DFT results

crystal, space group, system, experimental value, theory, remark, result
Sr3InCrO6, R-3c, "Cd substituting for In, 1 in 4", -, DFT (PBEsol), not the ground state, net spin moment of the cell 11 μB; largest spin moment on one atom 2.308 μB
Al1 As1 In1 P1, P222_1, -, -, r2SCAN0, -, computed band gap 2.80 eV
Cu2O, P43212, -, "Cu2O (cuprite, Pn-3m): band gap = 2.0 eV", HSE06 hybrid DFT, -, computed smallest direct gap 1.162 eV
(001) Au2 Ni4 Si7 surface, C2/m, 22.4 Å slab, -, DFT (PBEsol), -, work function 4.94 eV